Calculated properties

Within r2SCAN+rVV10, the band of the Mo-O stretch of O bonded to Mo and Si (mixed with the Si-O stretch of O bonded to Mo and Si; one mode per cell) at the reacting site before the step O-MoCl4* + H2O + H2O → O-MoCl3(OH)* + HCl + H2O (earlier: MoCl5 binds at O-H and loses Cl as HCl) on α-cristobalite SiO2(101) with 4.9 single silanols per nm² (1.6 nm² cell) is found to have an average interatomic distance in the bonds that stretch of 1.791 Å, a bond-projected interatomic force constant in Cartesian coordinates of 28.7 eV/Å² and a relative contribution of the named vibration to the band of 54 %.